DFT results

| formula | space group | case | theory | lattice constant a [Å] | lattice parameter b [Å] | c [Å] | D$_{calc}$ [g/cm^3] | average nearest-neighbor distance ⟨d$_{NN}$⟩ [Å] | shortest V–neighbor distance in the first coordination shell [Å] |
|---|---|---|---|---|---|---|---|---|---|
| V$_{3}$Cu | Cmmm | at 5 GPa | r²SCAN | 3.058 | 3.865 | 8.418 | 7.222 | 2.464 | 2.464 |